Computed values

transition-state theory on r²SCAN+rVV10 run on amorphous organosilicate dielectric (SiCOH) averaging 0.67 methyl groups per silicon atom (simulated as Si27C18O45H54), reaction Si-CH3 + H2 → Si-H + CH4 of one molecule with one Si-CH3 bond, attack at the Si of one SiO3C1 unit, 1.83 Å bond taken as typical, leaving C attached to 3 H and 1 Si at 109°, 111° and 112° to this bond (remark: not checked against measurements; the glass is a bond-switching model; other bonds change too; no tunnelling or back reaction) finished: decadic logarithm of the kinetic prefactor in s⁻¹ with the zero-point vibrational term at 25 °C = 9.9, log10 of the rate constant in s⁻¹ from the pre-reaction complex at 400 °C = -12.6, log10 of the reaction rate per bond in s⁻¹ at 400 °C, in equilibrium with the gas at 1 bar = -16.2, decadic logarithm of the kinetic prefactor in s⁻¹ with the zero-point vibrational term at 400 °C = 10.0, log10 of the rate constant in s⁻¹ from the pre-reaction complex at 900 °C = -3.1, log10 of the reaction rate per bond in s⁻¹ at 900 °C, in equilibrium with the gas at 1 bar = -6.5